Zn/Si co-doped zinc-blende AlN (12.5% Zn and 12.5% Si, as fractions of cation sites), 0 GPa, Al36Zn6Si6N48 quasirandom supercell, single configuration | r2SCAN+rVV10 (remark: not checked against measurements) | total energy difference with respect to the wurtzite phase: -12.8 meV per formula unit
AlN:Hf,C (rock salt, Hf cation fraction 8.33%, C anion fraction 8.33%), 0 GPa, Al44Hf4C4N44 quasirandom supercell, single configuration | HSE06 on r2SCAN+rVV10 geometries (remark: the same calculation in r2SCAN+rVV10 missed its lab check) | total energy difference with respect to the wurtzite phase: 290.9 meV per formula unit
Mg/Ta co-doped zinc-blende AlN (8.33% Mg and 4.17% Ta, as fractions of cation sites), 0 GPa, Al42Mg4Ta2N48 quasirandom supercell, single configuration | LDA (remark: not checked against measurements) | total energy difference with respect to the wurtzite phase: 89.7 meV per formula unit
Mg/Hf co-doped zinc-blende GaN (12.5% Mg and 12.5% Hf, as fractions of cation sites), 0 GPa, Ga36Mg6Hf6N48 quasirandom supercell, single configuration | GGA-PBEsol (remark: not checked against measurements) | total energy difference with respect to the wurtzite phase: 12.9 meV per formula unit